{"compound": "Bi₃LaTe₆", "space_group": "R3m, no. 160", "method": "r2SCAN+rVV10", "magnetic moment [Bohr magnetons per atom]": 0.00}
{"compound": "ZnNa₃Sb₃", "space_group": "C2/m, no. 12", "method": "r2SCAN+rVV10", "shear modulus [GPa]": 14, "tensile modulus [GPa]": 37}
{"compound": "Y3GeN2", "space_group": "P63/mmc", "method": "DFT (r2SCAN)", "enthalpy of formation [eV atom⁻¹]": -1.53}
{"compound": "Co₄Y₃", "space_group": "Immm, no. 71", "method": "DFT (r2SCAN)", "largest local moment [Bohr magnetons]": 1.54, "magnetisation μ_0M [T]": 0.00, "magnitude of the spin polarization at the Fermi level [%]": 0.00, "magnetic energy difference ΔE = E_other − E_FM (lowest-energy other order) [meV per magnetic atom]": -49}